Simulation summary

Calculations on the reaction CH2CHCH2* + O* → CH2CHCH* + OH* on Ru(0001) with RPBE//rev-vdW-DF2 (remark: not checked against measurements) yield a surface reaction energy ΔE, each adsorbate in its own cell of 0.40 eV. Calculations on near-interfacial O_i defect in an a-Al2O3/a-InGa3Zn2O8 stack (6.4 Å into the amorphous InGa3Zn2O8 from interface 2, bonded to 1 O at charge +2, bonded to 1 Ga + 2 In + 1 Zn at charge -2) with HISS (remark: one site in one model; the defect moves or rebonds away from this site; the same calculation in HSE06 missed its lab check) yield an effective Hubbard correlation energy U of the defect at charge +1 of 0.25 eV, an effective Hubbard correlation energy U of the defect at charge 0 of 1.31 eV and an effective Hubbard correlation energy U of the defect at charge -1 of -1.28 eV. With harmonic transition-state theory on optB88-vdW//rev-vdW-DF2, we obtain for the reaction HCl* + O* → OH* + Cl* on Mo/Si-terminated tetragonal MoSi2(110) (remark: the same calculation in rev-vdW-DF2 missed its lab check on barriers; the saddle has no imaginary mode on a rigid slab) a log10 of the forward rate constant in site⁻¹ s⁻¹ at 200 °C and unit coverages of 10.1, a log10 of the forward rate constant in site⁻¹ s⁻¹ at 300 °C and unit coverages of 10.4, a log10 of the forward rate constant in site⁻¹ s⁻¹ at 400 °C and unit coverages of 10.6 and a log10(k_rev/s⁻¹) at 300 °C, per site at unit coverages of 4.9. Calculations on a Zn atom (bonded to 4 O at 1.90 to 2.07 Å) in reduced-density amorphous InGaZnO4 (ρ = 4.75 g cm⁻³) (sample 5, generated by quenching, no defect introduced) with r²SCAN (remark: such values missed their lab check; a learned potential made the glass) yield a nuclear quadrupole coupling constant C_Q of ⁶⁷Zn of -22.1 MHz and an EFG asymmetry parameter η of 0.75. Calculations on a hydrogen interstitial defect in 2H-AlN (charge +1, C3v symmetry, atom: the defect's H, with 1 N as neighbours) with r²SCAN yield a H···A distance (A = nearest acceptor faced by N–H, here N) of 2.56 Å, a N···N separation in the N–H···N contact with the nearest acceptor that the bond faces of 3.35 Å and a ∠N–H···N (nearest acceptor faced by N–H) of 135 deg. Calculations on rocksalt MgO (epitaxial (111) film, -1% in-plane biaxial strain, R-3m symmetry) with DD-PBE0 on r2SCAN+rVV10 geometries (remark: not checked against measurements) yield a theoretical energy gap of 8.28 eV. Calculations on the band of the Si-O stretch of OH bonded to Si (the lower in wavenumber of 2 such; one mode per cell) at the reacting site after the step O-SiH2I* + H2O → O-SiH2(OH)* + HI (earlier: SiH2I2 binds at O-H and loses I as HI) on Q³ α-cristobalite SiO2(101) surface (4.9 SiOH nm⁻²) (in-plane cell area of 1.6 nm²) with rev-vdW-DF2 (remark: the product may have lower forms) yield an average bond length for the stretching mode of 1.661 Å. With optB88-vdW//rev-vdW-DF2, we obtain for the reaction Ta(NH3)F4* → Ta(NH2)(HF)F3* on N-terminated ε-TaN(10-11) (remark: this method puts whole depositions too far uphill) a surface reaction energy ΔE, each adsorbate in its own cell of 0.94 eV.